ZrRb2ClBr5 (space group No. 107), Se at the Cl position (SeCl), substitution level 1/4 by DD-r²SCANH (remark: doubtful: the cell's symmetry or starting geometry may have kept it from a lower structure) => computed maximum bandgap in the neighbourhood of the Fermi energy 2.777 eV, computed energy gap between occupied and unoccupied states 2.777 eV
ZnSnMg2O4 (space group No. 6), Li at the Mg position (LiMg) (site 2 of 2), x_Li = 12.5% by DFT (r2SCAN) => computed maximum bandgap in the neighbourhood of the Fermi energy 1.082 eV, computed energy gap between occupied and unoccupied states 0.000 eV
ordered Ga0.625Al0.375As0.125Sb0.875 (space group No. 25) by PBE0 => computed maximum bandgap in the neighbourhood of the Fermi energy 1.561 eV, computed energy gap between occupied and unoccupied states 1.561 eV
CdZn3Se2Te2 (space group P3m1), Al substituting for Cd, 1 in 4 by hybrid DFT (HSE06) => computed maximum bandgap in the neighbourhood of the Fermi energy 1.143 eV, computed energy gap between occupied and unoccupied states 0.000 eV
ordered Mg2Sn0.5Si0.5O4 (space group No. 12), neutral antisite Sn on the Mg sublattice (SnMg) (4-fold site), calculated in a cell of 28 atoms by DD-RSH-CAM+SOC => computed maximum bandgap in the neighbourhood of the Fermi energy 4.285 eV, computed energy gap between occupied and unoccupied states 4.285 eV
ordered Pb3SnSe3.5Te0.5 (space group No. 6) by hybrid DFT (HSE06) => computed maximum bandgap in the neighbourhood of the Fermi energy 0.655 eV, computed energy gap between occupied and unoccupied states 0.655 eV
chalcopyrite cadmium germanium arsenide, Cr at the Ge position (CrGe), substitution level 1/8 by hybrid DFT (HSE06) => computed maximum bandgap in the neighbourhood of the Fermi energy 0.497 eV, computed energy gap between occupied and unoccupied states 0.497 eV, total magnetization of the cell 2 μ_B, largest on-site spin moment 3.057 μ_B; vs observed: undoped CdGeAs2 (I-42d): band gap = 0.53 eV (0 K)
La2HfZrO7 (space group Imma), neutral Hf interstitial, 44-atom cell by r²SCAN+SOC => computed maximum bandgap in the neighbourhood of the Fermi energy 2.499 eV, computed energy gap between occupied and unoccupied states 1.907 eV